Calculated properties

[r2SCAN+rVV10] clean Ta(110), surface Ta atom (bonded to 10 Ta, and to 2 Cl of the adsorbate; 0.1 Å above the adsorbate-free surface's top heavy atom; one of 2 alike) beside reacted MoCl5 (split into Mo (on Ta) and 5 × Cl (on Ta)), adsorbate coverage of 0.81 per nm² (remark: other products may be lower): shortest Ta–Ta bond length = 2.71 Å, d_max(Ta–Ta) = 3.36 Å, smallest r(Ta–Cl) to the adsorbed species = 2.57 Å, longest Ta–Cl(ads) bond length = 2.94 Å